[PBEsol+D3] tetragonal LaGeO2Br [I4mm] (remark: doubtful: it includes the strain energy of another functional's geometry): formation energy = -2.28 eV/atom